compound; space group; functional; remark; enthalpy of mixing ΔH_mix with respect to pure Im-3m rubidium and Im-3m sodium [meV per atom]
ordered Rb0.25Na0.75; No. 225; PET-OMat-S (machine-learned potential); doubtful: the cell and its end members may not have kept one structure; 42.12